Simulation summary

formula & symmetry & method & formation energy per atom [eV per atom] \\
\hline
monoclinic La$_{2}$NiO$_{6}$Zn & P2$_{1}$/c, monoclinic & r²SCAN+U & -2.55 \\
hexagonal CoTc$_{3}$ & P6$_{3}$/mmc, hexagonal & OFR2 & -0.06 \\
tetragonal BaPt$_{12}$ & I4/mmm, tetragonal & r2SCAN meta-GGA & -0.14 \\
orthorhombic CsNa$_{2}$O$_{4}$RbTi & Ima2, orthorhombic & r²SCAN+rVV10 & -2.29 \\
tetragonal Al$_{2}$Ir$_{2}$PtSbTa$_{3}$ & P$\bar{4}$m2, tetragonal & r2SCAN meta-GGA & -0.72 \\
monoclinic CsMo$_{3}$RbSb$_{3}$Se$_{3}$Tc$_{3}$ & P2$_{1}$/m, monoclinic & DFT-LDA & -0.43 \\
orthorhombic AsGa$_{2}$GeP$_{3}$Zn & P2$_{1}$2$_{1}$2$_{1}$, orthorhombic & r2SCAN meta-GGA & -0.39 \\
monoclinic Ir (iridium) & Cm, monoclinic & r2SCAN meta-GGA & 0.34 \\
tetragonal GaSnW & P4/nmm, tetragonal & r2SCAN meta-GGA & 0.29 \\
monoclinic Na$_{2}$Si$_{4}$O$_{9}$ (sodium tetrasilicate) & C2/m, monoclinic & r2SCAN meta-GGA & -2.81 \\
tetragonal NdO$_{2}$TeTm & I4mm, tetragonal & r2SCAN meta-GGA & -3.23 \\
monoclinic Er$_{8}$Mo$_{7}$O$_{24}$W & P2$_{1}$/c, monoclinic & r²SCAN+U & -2.98 \\
cubic O$_{8}$Sc$_{7}$ & Fm$\bar{3}$m, cubic & r2SCAN meta-GGA & -3.35 \\
KTlSn2O3 & P213 & r2SCAN meta-GGA & -1.32 \\
rhombohedral CaTe$_{2}$Tl$_{2}$ & R$\bar{3}$m, rhombohedral & optB86b-vdW & -0.81 \\
rhombohedral B$_{2}$N$_{2}$SnZr$_{4}$ & R3m, rhombohedral & r2SCAN meta-GGA & -1.34 \\
orthorhombic O$_{4}$PdSr$_{3}$ & Pmmm, orthorhombic & r2SCAN meta-GGA & -2.44 \\
monoclinic B$_{2}$Ni$_{5}$ & C2/c, monoclinic & r2SCAN meta-GGA & -0.26 \\
GeSi8C9 & P3m1 & r²SCAN+rVV10 & -0.24 \\
tetragonal GaReSi & P4/nmm, tetragonal & r2SCAN meta-GGA & -0.33 \\
trigonal Cd$_{2}$Se$_{2}$TeZn & P3m1, trigonal & r²SCAN+rVV10 & -0.67 \\
monoclinic GeO$_{6}$Si$_{2}$ & C2/c, monoclinic & HSE06 hybrid DFT & -2.43 \\
CsAl3Sb2Te2 & R3m & HSE06+D3 & -0.32 \\
WMoS4 & P-6m2 & r²SCAN+rVV10 & -0.96 \\